DFT results

compound; system; functional; remark; result
surface-hydroxylated m-HfO2(001) (7.6 OH_br/nm²); Cl atom (bonded to Cl) of intact adsorbed Cl2, at a coverage of 0.95/nm²; r2SCAN on r2SCAN+rVV10 geometries; -; ground-state q_Bader(Cl) -0.11 e
(111) surface of TiN with a full NH overlayer where the next nitrogen layer would lie; "Cl atom (in ClF, which has no bond to the surface; bonded to F; accepting 2 H bonds from N) of reacted ClF3 (split into ClF2 (on Ti) and F (on Ti)), at a coverage of 1.08/nm²"; r2SCAN on r2SCAN+rVV10 geometries; "an idealized termination; other products may be lower; a charge-transfer final state, so the main line may lie higher"; "Bader atomic charge q(Cl) in the core-hole final state, hole charge counted 0.36 e; change in adsorbate Bader electron population from the ground state to the core-hole state (overestimates electron transfer) 1.02"